CrSb3P6O24 (No. 146) by r2SCAN+U -> centroid of the Cr-projected phonon DOS 324 cm^-1, centroid of the Sb-projected phonon DOS 248 cm^-1, centroid of the P-projected phonon DOS 653 cm^-1, centroid of the O-projected phonon DOS 525 cm^-1
Nd3WO6(BO3) (P63) by r2SCAN -> centroid of the Nd-projected phonon DOS 142 cm^-1, centroid of the W-projected phonon DOS 199 cm^-1, centroid of the B-projected phonon DOS 909 cm^-1, centroid of the O-projected phonon DOS 454 cm^-1
LiInC2N4 (No. 60) by r2SCAN -> centroid of the Li-projected phonon DOS 245 cm^-1, centroid of the In-projected phonon DOS 154 cm^-1, centroid of the C-projected phonon DOS 864 cm^-1, centroid of the N-projected phonon DOS 580 cm^-1
Cu2CaO3 (No. 59) by r2SCAN -> centroid of the Ca-projected phonon DOS 224 cm^-1, centroid of the Cu-projected phonon DOS 210 cm^-1, centroid of the O-projected phonon DOS 397 cm^-1